Simulation summary

Si4O5N2 on Si(001), N vacancy (charge 0; spin moment 1 μB; 1.0 Å into the amorphous Si4O5N2 from the interface; nearest its centre are O at 0.4 Å, Si at 1.7 Å and Si at 2.0 Å) in a stack by PBEsol on HSE06 geometries (remark: atoms' shifts narrowly missed their lab check; one small model of the interface; atoms move off their sites) -> initial-state O 1s binding-energy shift caused by the defect (one atom 2.8 Å from the defect's centre) 0.07 eV, initial-state N 1s binding-energy shift caused by the defect (one atom 2.9 Å from the defect's centre) -0.03 eV, initial-state O 1s binding-energy shift caused by the defect (one atom 3.0 Å from the defect's centre) 0.14 eV, initial-state N 1s binding-energy shift caused by the defect (one atom 3.0 Å from the defect's centre) 0.10 eV, initial-state O 1s binding-energy shift caused by the defect (one atom 3.2 Å from the defect's centre) 0.08 eV, initial-state Si 2p binding-energy shift caused by the defect (one atom 3.3 Å from the defect's centre) 0.06 eV
elementary step AlH(CH₃)₂* → AlH(CH₃)* + CH₃* on RhAl(110) with mixed Al/Rh termination by harmonic transition-state theory on r2SCAN+rVV10//rev-vdW-DF2 (remark: the same calculation in rev-vdW-DF2 missed its lab check on barriers; a bond is so stretched that an adsorbate may be little more than its pieces; only an estimate, as no saddle converged) -> log10 of the forward rate constant in s⁻¹ (200 °C) 10.4, log10 of the forward rate constant in s⁻¹ (300 °C) 10.7, log10 of the forward rate constant in s⁻¹ (400 °C) 10.9, log10 of the backward rate constant in s⁻¹ (300 °C, per site at unit coverages) 8.0
SiH₃I* on mixed Ru/Si-terminated RuSi(110) (CsCl structure) by rev-vdW-DF2 (remark: a pose with a barely broken bond is lower; some starts fell apart, so it may be short-lived) -> zero-point energy change on adsorption -0.03 eV, net Bader charge on the adsorbate 0.04 e, work function change on adsorption (one adsorbate per 0.97 nm²) -0.04 eV, highest harmonic wavenumber of the adsorbate 2150 cm-1
gas-phase dissociation ZrMeCl2 → ZrCl2 + CH3 by B2GP-PLYP-D3(BJ)//ωB97X-D3(BJ) (remark: not checked against measurements) -> bond dissociation energy at 0 K 3.12 eV
gas-phase electron-impact dissociative ionization Pd(allyl) + e⁻ → allyl⁺ + Pd + 2e⁻ by CCSD(T)//ωB97X-D3(BJ) (remark: not checked against measurements) -> thermochemical threshold energy at 0 K 9.85 eV
Mo(110) with 0.9 F/nm² on the terrace, etch step *MoF + *F → MoF2(g) (the Mo is an adatom, and takes F from the terrace), 1.12 nm² supercell by RPBE//r2SCAN+rVV10 (remark: not checked against measurements; the open-shell product is less sure) -> reaction energy (to the separated products) 4.03 eV, desorption energy of the gaseous product 3.61 eV, desorption energy of the gaseous product (from its lowest adsorbed form found) 4.21 eV
scandium-doped wurtzite GaN (8.33% of cation sites), fully relaxed, single Ga₄₄Sc₄N₄₈ SQS, single domain by DFT-LDA (remark: the same calculation in r2SCAN+rVV10 missed its lab check) -> piezoelectric constant d33 4.1 pm/V, piezoelectric constant d31 -2.0 pm/V, piezoelectric constant d15 -3.5 pm/V, piezoelectric constant d33,f of a clamped film (along c) 2.85 pm/V
reaction CpH* → (Cp)* + H* on Al/Ni-terminated NiAl(110) precovered with 6.4 Al(CH3) per nm², supercell area of 0.94 nm² by RPBE//rev-vdW-DF2 (remark: the layer rearranges into a higher form than its reference, and a lower one may exist; it binds differently on the clean surface) -> energy of the transition state less that on the clean surface, both relative to the gas 3.22 eV
Si₀.₅Ge₀.₅(100)-(2×1) with one F per dimer atom, etch step (*Ge)SiF3 + H(g) → *Ge• + SiHF3(g) (H• breaking the last Si-Ge back bond, from the Si side; once the site has reacted with 2 F2), one Si at the site coordinated before the step to F at 1.56, 1.59 and 1.59 Å and Ge at 2.36 Å, 1.22 nm² simulation cell by HSE06-D3(BJ)//r2SCAN+rVV10 (remark: not checked against measurements; its electronic state is in doubt; one random arrangement of the alloy) -> reaction energy (from the separated reactants to the adsorbed products, before desorption) -2.12 eV, desorption energy of the gaseous product 0.53 eV
amorphous InGaZnO₄ quenched at 270 K/ps, O atom (neighbours Ga at 1.90 Å (which has 4 O), Ga at 1.95 Å (4 O), Zn at 2.09 Å (4 O), In at 2.27 Å (2 O); 2.98 Å from the defect) at an O vacancy holding one H (charge -1; as H on metal; the missing O was bonded to 2 In and 2 Zn; nearest metals Zn at 1.7 Å, Zn at 1.9 Å, In at 2.7 Å, In at 2.7 Å and Ga at 3.2 Å) by LAK on r2SCAN geometries (remark: such values missed their lab check; a learned potential made the glass; metals trap two of the electrons, and in HSE06 such forms are almost never as stable as charge +1; includes a lasting rearrangement of the glass) -> quadrupole coupling C_Q of ¹⁷O 2.69 MHz, field-gradient asymmetry η 0.42
bare TiN(100) slab, reaction HfCl4 → HfCl3* + Cl* at a full inhibitor layer of bis(dimethylamino)dimethylsilane (bound by SiMe2(NMe2)2 → SiC4H12N* + C2H6N*; 1.1 per nm²), surface cell area 1.78 nm² by rev-vdW-DF2//r2SCAN+rVV10 (remark: not checked against measurements) -> transition-state energy (relative to the separated reactants) -1.90 eV, shift of the transition-state energy by the inhibitor (inhibited less uninhibited surface, each at its best site) -0.23 eV
the Σ5 (310)[001] symmetric tilt grain boundary in C11b WSi2 by r²SCAN (remark: not checked against measurements) -> grain boundary energy 1.528 J/m², excess volume per area 0.27 Å
clean m-ZrO₂(1̄11), Mo atom (bonded to 2 O and 2 Cl, and to 2 O of the surface) of intact adsorbed MoO2Cl2, adsorbed at an areal density of 0.75/nm² by HSE06 ΔSCF on r2SCAN+rVV10 geometries (remark: its lab check passed, but had no case like this; its calibration, in a metal, may not carry over; at best metastable, as a reacted form is lower; less sure, as electrons probably drifted into a level that the hole pulls down; functionals disagree widely; less sure for a transition metal in a compound) -> core-level Mo 3d5/2 binding energy (from the vacuum level of the adsorbate-free surface, calibrated to one measured line) 238.19 eV
hydrogenated amorphous silicon carbonitride (a-SiCN:H, 21 at.% H, Si₄₆N₃₂C₂₆H₂₈ cell), reaction Si-N + NH3 → Si-NH2 + H-N of one molecule with one Si-N bond, attack on Si bonded to 1 N and 3 C, at one 1.84 Å bond chosen for a low-energy TS, the leaving N linking 3 Si with angles of 84° and 132° to that bond by rev-vdW-DF2 on r2SCAN+rVV10 geometries (remark: the same calculation in r2SCAN+rVV10 missed its lab check on reaction energies; the glass is a bond-switching model; this glass's gap and easiest reactions may be those of defects) -> reaction energy (from the free gas and the empty glass, negative if favourable) -0.74 eV
zircon-type HfO₄Si, Vac_Hf-Hᵢ associate, charge 0, spin 1/2, about C1 symmetry, nucleus: Hf with 8 O at 2.11 to 2.26 Å, 4.59 Å from the atom with the most spin by r2SCAN on HSE06 geometries (remark: this charge is never the stable one) -> net spin on the atom (in its Voronoi cell) -0.001 electrons
Si(111) with one F bonded to every outermost Si atom, etch step F2(g) → F (on a further Si) + F (on its neighbour Si and a further Si), with the surface's Si-Si parted (the first reaction of F2 near the Si-Si back bond of (*Si)2SiF2; once the site has reacted with 1 F2), 1.15 nm² supercell by HSE06-D3(BJ)//r2SCAN+rVV10 (remark: not checked against measurements; an adsorbed atom starts beneath the surface) -> adsorption energy before reaction (negative if bound) -0.04 eV, reaction energy (from the separated reactants to the product) -5.33 eV